Simulation summary

At the PBEsol level, Pd shows a direction-averaged Drude plasma frequency of 7.473 eV and a ⟨ρλ⟩ (orientational average) of 4.069 10⁻¹⁶ Ω m². In the lab, it shows a plasma energy of 5.5 eV.